{"formula": "Cl-covered Ge(001)-2×1", "case": "reaction H2(g) + Cl* → H* + HCl(g) (exchange with a surface group; the two bonds swap partners) at a surface Sn atom next to Ge, 2.56 nm² cell", "xc": "r2SCAN+rVV10", "formed H-Sn bond length in the final state (FS) [Å]": 1.71}